Computed values

Compound, Space group, Case, Functional, Remark, Result
TiN(001)/a-HfO₂/TiN(001) stack with 5.2 extra O atoms per nm², -, Hf atom (bonded to 5 O at 1.88 to 2.15 Å; bonded to the added O; 3.4 Å into the amorphous HfO2 from the electrode's outer plane) at interstitial O (4.3 Å into the amorphous HfO2 from the electrode's outer plane) in a stack, r2SCAN ΔSCF, "atoms' shifts narrowly missed their lab check; one small model of the interface; the stack has a lower, rebuilt form; includes a wider rearrangement of the stack; atoms move off their sites; the frozen core made Hf's shifts 21% too large in test molecules", Hf 4f core-level shift relative to the same atom in the defect-free structure -0.66 eV
amorphous HfO₂ film on amorphous SiO₂, -, Hf atom (bonded to 6 O at 2.01 to 2.81 Å; 2.0 Å from the defect's centre; 4.8 Å into the amorphous HfO2 from the interface) at an O vacancy (charge 0; 5.5 Å into the amorphous HfO2 from the interface) in a stack, PBEsol ΔSCF on HSE06 geometries, atoms' shifts narrowly missed their lab check; one small model of the interface; the frozen core made Hf's shifts 21% too large in test molecules, "Hf 4f core-level shift with respect to the mean binding energy in the interior of a-HfO₂ without the defect -0.96 eV; Hf 4f ΔBE (initial-state part, ref. mean BE inside a-HfO₂ without the defect) -0.49 eV; final-state contribution to the Hf 4f core-level shift relative to the mean line inside defect-free amorphous HfO₂ -0.47 eV"
amorphous HfO₂ film on amorphous In₃GaZn₂O₈, -, Hf atom (bonded to 6 O at 2.02 to 2.25 Å; 0.1 Å into the amorphous In3GaZn2O8 from the interface) in a stack, PBEsol ΔSCF on HSE06 geometries, atoms' shifts narrowly missed their lab check; one small model of the interface; the frozen core made Hf's shifts 21% too large in test molecules; includes this model's interface dipole, core-level shift (CLS) of Hf 4f from its mean binding energy at interior sites of the amorphous HfO₂ 0.41 eV; initial-state (IS) term of the Hf 4f core-level shift (CLS) with the mean line inside the amorphous HfO₂ taken as zero 0.47 eV; final-state (relaxation) component of the Hf 4f chemical shift referenced to the mean peak position inside the amorphous HfO₂ -0.06 eV
orthorhombic Hf0.5Zr0.5O2(100) on amorphous SiO2, -, Hf atom (bonded to 7 O at 2.04 to 2.29 Å; 2.5 Å from the defect's centre; 1.4 Å into the orthorhombic Hf0.5Zr0.5O2 from the interface) at an O vacancy (charge +2; 0.7 Å into the amorphous SiO2 from the interface) in a stack, PBEsol ΔSCF on HSE06 geometries, atoms' shifts narrowly missed their lab check; one small model of the interface; the alloy is an ordered stand-in; atoms move off their sites; the frozen core made Hf's shifts 21% too large in test molecules, "core-level Hf 4f binding-energy shift (relative to the mean line inside the orthorhombic Hf0.5Zr0.5O2 without the defect) 0.64 eV; initial-state part of the Hf 4f shift (relative to the mean line inside the orthorhombic Hf0.5Zr0.5O2 without the defect) 0.55 eV; Hf 4f core-level shift due to final-state effects, taking as reference the mean line inside the defect-free orthorhombic Hf₀.₅Zr₀.₅O₂ film 0.09 eV"
monoclinic HfO₂, -, "complex of nitrogen at the oxygen position and silicon at the hafnium position (NO–SiHf), charge -1, on the O site with 4 Hf at 2.14 to 2.25 Å, atom: Hf with 6 O at 2.07 to 2.27 Å and 1 N at 2.30 Å, 2.3 Å from the defect", HSE06 ΔSCF on r2SCAN geometries, "such values missed their lab check, which had only other elements; the frozen core may make Hf's shifts 10 to 20% too large", Hf 4f core-level shift (CLS) referenced to the ideal bulk crystal -0.42 eV
Mo(110)/m-HfO₂(010)/Mo(110) stack with 5.6 extra O atoms per nm², -, Hf atom (bonded to 7 O at 2.08 to 2.27 Å; 3.1 Å into the monoclinic HfO2(010) from the electrode's outer plane) in a stack, PBEsol ΔSCF on r2SCAN geometries, "atoms' shifts narrowly missed their lab check; one small model of the interface; a final state screened by an electron from the metal, up to 1 eV under the poorly screened one; the shift's zero is unsure by a few tenths of an eV; the frozen core made Hf's shifts 21% too large in test molecules", "Hf 4f XPS chemical shift referenced to the average binding energy of sites 3 to 5.5 Å from the metal in monoclinic HfO₂(010) 0.04 eV; initial-state term of the Hf 4f XPS chemical shift, measured from the mean peak position in monoclinic HfO₂(010) at a distance of 3 to 5.5 Å from the metal 0.18 eV; final-state relaxation contribution to the Hf 4f XPS chemical shift from the average peak position 3 to 5.5 Å away from the metal in monoclinic HfO₂(010) -0.14 eV"
bixbyite In2O3, Ia-3, "Hf on In's site next to interstitial O, charge -1, on the In site with 6 O at 2.13 to 2.23 Å, atom: Hf with 7 O at 2.02 to 2.34 Å, part of the defect", HSE06 ΔSCF on r2SCAN geometries, "such values missed their lab check, which had only other elements; the frozen core may make Hf's shifts 10 to 20% too large", Hf 4f XPS chemical shift vs. Hf on the In site (q = +1) -1.13 eV
α-quartz SiO2, P3221, "C on Si's site next to Hf on Si's site, charge 0, atom: Hf with 4 O at 1.92 to 1.96 Å, part of the defect", PBEsol ΔSCF on r2SCAN geometries, "such values missed their lab check, which had only other elements; the frozen core may make Hf's shifts 10 to 20% too large", Hf 4f XPS chemical shift vs. Hf on the Si site (q = 0) 0.20 eV
HfO2 on In-terminated InP(001), -, Hf atom (bonded to 5 O at 1.96 to 2.11 Å; 2.0 Å into the amorphous HfO2 from the interface) in a stack, PBEsol ΔSCF on HSE06 geometries, atoms' shifts narrowly missed their lab check; one small model of the interface; the frozen core made Hf's shifts 21% too large in test molecules, core-level shift (CLS) of Hf 4f from its mean binding energy at interior sites of the amorphous HfO₂ -0.28 eV; initial-state (IS) term of the Hf 4f core-level shift (CLS) with the mean line inside the amorphous HfO₂ taken as zero -0.23 eV; final-state (relaxation) component of the Hf 4f chemical shift referenced to the mean peak position inside the amorphous HfO₂ -0.05 eV
HfZrO4, Pc, "N on O's site, polar orthorhombic phase, Hf and Zr in alternate (001) planes, charge +3, on the O site with 2 Zr at 2.04 to 2.16 Å and 1 Hf at 2.13 Å, atom: Hf with 6 O at 2.05 to 2.13 Å and 1 N at 2.19 Å, 2.2 Å from the defect", r2SCAN ΔSCF, "such values missed their lab check, which had only other elements; the frozen core may make Hf's shifts 10 to 20% too large", Hf 4f core-level shift (CLS) referenced to the ideal bulk crystal 0.23 eV; initial-state contribution to the Hf 4f core-level shift relative to the perfect crystal 0.28 eV; final-state relaxation contribution to the Hf 4f BE shift from the perfect-lattice value -0.05 eV
amorphous HfO₂ film on amorphous Al₂O₃, -, Hf atom (bonded to 6 O at 1.93 to 2.79 Å; 2.5 Å from the defect's centre; 1.1 Å into the amorphous HfO2 from the interface) at an O vacancy (charge +2; 1.0 Å into the amorphous Al2O3 from the interface) in a stack, r2SCAN ΔSCF on HSE06 geometries, atoms' shifts narrowly missed their lab check; one small model of the interface; includes a wider rearrangement of the stack; the frozen core made Hf's shifts 21% too large in test molecules, Hf 4f core-level shift with respect to the mean binding energy in the interior of a-HfO₂ without the defect 0.42 eV
HfO₂/GaAs(110), -, Hf atom (bonded to 6 O at 1.95 to 2.58 Å; 5.7 Å into the amorphous HfO2 from the interface) in a stack, PBEsol ΔSCF on HSE06 geometries, atoms' shifts narrowly missed their lab check; one small model of the interface; a final state kept from drawing electrons into an empty level; the frozen core made Hf's shifts 21% too large in test molecules, core-level shift (CLS) of Hf 4f from its mean binding energy at interior sites of the amorphous HfO₂ -0.03 eV; initial-state (IS) term of the Hf 4f core-level shift (CLS) with the mean line inside the amorphous HfO₂ taken as zero -0.07 eV; final-state (relaxation) component of the Hf 4f chemical shift referenced to the mean peak position inside the amorphous HfO₂ 0.04 eV